compound  symmetry  theory  result
triclinic Pb₁₅Zr₁₆O₄₅(TeO₃)  P1  a calculation of effective masses (r2SCAN on HSE06's structure, without spin-orbit coupling)  m*_e along the lightest axis 0.40 mₑ; electron effective mass in the heaviest direction 0.56 mₑ; electron effective mass for density of states calculations 0.45 mₑ; vertical energy gap from the conduction band edge to the next band up 0.11 eV; minimum CB to CB+1 separation ΔE_min around the CBM 0.10 eV; abs(E_c↑ − E_c↓) 0.00 eV
triclinic Ba₁₈Y₁₁BiMo₆O₅₄  P1̄  r2SCAN  m*_e along the lightest axis 1.73 mₑ; electron effective mass in the heaviest direction 9.59 mₑ; vertical energy gap from the conduction band edge to the next band up 0.14 eV; minimum CB to CB+1 separation ΔE_min around the CBM 0.00 eV; abs(E_c↑ − E_c↓) 0.00 eV; VB1–VB2 splitting at the VBM 1.54 eV
triclinic Cs₈Zn₁₁GeS₁₆  P1  r2SCAN  m*_e along the lightest axis 0.79 mₑ; electron effective mass in the heaviest direction 1.09 mₑ; vertical energy gap from the conduction band edge to the next band up 0.41 eV; minimum CB to CB+1 separation ΔE_min around the CBM 0.35 eV; abs(E_c↑ − E_c↓) 0.00 eV; lowest hole effective mass in any crystal direction 6.01 mₑ
triclinic Pb₁₆HgZr₁₅O₄₈  P1  a calculation of effective masses (r2SCAN on HSE06's structure, without spin-orbit coupling)  m*_e along the lightest axis 8.25 mₑ; electron effective mass for density of states calculations 8.07 mₑ; vertical energy gap from the conduction band edge to the next band up 3.44 eV; minimum CB to CB+1 separation ΔE_min around the CBM 2.66 eV; abs(E_c↑ − E_c↓) 0.00 eV; mean hole effective mass m_h* 1.08 mₑ
orthorhombic europium(II) metaborate  Pccn  r2SCAN  m*_e along the lightest axis 0.57 mₑ; electron effective mass in the heaviest direction 0.83 mₑ; vertical energy gap from the conduction band edge to the next band up 0.57 eV; minimum CB to CB+1 separation ΔE_min around the CBM 0.42 eV; abs(E_c↑ − E_c↓) 0.20 eV; lowest hole effective mass in any crystal direction 35.62 mₑ
rhombohedral Rh₁₅Ir(BO₃)₁₆  R3̄  r2SCAN  m*_e along the lightest axis 2.14 mₑ; electron effective mass in the heaviest direction 2.72 mₑ; vertical energy gap from the conduction band edge to the next band up 0.05 eV; minimum CB to CB+1 separation ΔE_min around the CBM 0.03 eV; abs(E_c↑ − E_c↓) 0.00 eV; VB1–VB2 splitting at the VBM 0.22 eV
rhombohedral PbGd₁₅O₂₄  R3̄  r2SCAN  m*_e along the lightest axis 4.96 mₑ; electron effective mass in the heaviest direction 5.12 mₑ; vertical energy gap from the conduction band edge to the next band up 2.02 eV; minimum CB to CB+1 separation ΔE_min around the CBM 1.87 eV; abs(E_c↑ − E_c↓) 0.01 eV; lowest hole effective mass in any crystal direction 11.67 mₑ
monoclinic Mg₂CdBe₂Te₅  Cc  r2SCAN+rVV10  m*_e along the lightest axis 0.37 mₑ; electron effective mass in the heaviest direction 1.40 mₑ; vertical energy gap from the conduction band edge to the next band up 0.17 eV; minimum CB to CB+1 separation ΔE_min around the CBM 0.01 eV; abs(E_c↑ − E_c↓) 0.00 eV; lowest hole effective mass in any crystal direction 0.54 mₑ
rhombohedral AgBe₂AlO₄  R3̄m  a calculation of effective masses (r2SCAN on HSE06's structure, without spin-orbit coupling)  m*_e along the lightest axis 0.73 mₑ; electron effective mass in the heaviest direction 2.55 mₑ; electron effective mass for density of states calculations 1.47 mₑ; vertical energy gap from the conduction band edge to the next band up 3.60 eV; minimum CB to CB+1 separation ΔE_min around the CBM 3.36 eV; abs(E_c↑ − E_c↓) 0.00 eV
IrSiS  P21/c  r2SCAN  m*_e along the lightest axis 0.56 mₑ; electron effective mass in the heaviest direction 1.77 mₑ; vertical energy gap from the conduction band edge to the next band up 0.43 eV; minimum CB to CB+1 separation ΔE_min around the CBM 0.12 eV; abs(E_c↑ − E_c↓) 0.00 eV; lowest hole effective mass in any crystal direction 0.31 mₑ
tetragonal ZnGa₂SiAs₄  I4̄2m  r2SCAN  m*_e along the lightest axis 0.15 mₑ; electron effective mass in the heaviest direction 0.16 mₑ; vertical energy gap from the conduction band edge to the next band up 0.34 eV; minimum CB to CB+1 separation ΔE_min around the CBM 0.27 eV; abs(E_c↑ − E_c↓) 0.00 eV; lowest hole effective mass in any crystal direction 0.35 mₑ
HP1-silicon disulfide  -  r2SCAN  m*_e along the lightest axis 0.50 mₑ; electron effective mass in the heaviest direction 1.32 mₑ; vertical energy gap from the conduction band edge to the next band up 0.87 eV; minimum CB to CB+1 separation ΔE_min around the CBM 0.69 eV; abs(E_c↑ − E_c↓) 0.00 eV; lowest hole effective mass in any crystal direction 1.62 mₑ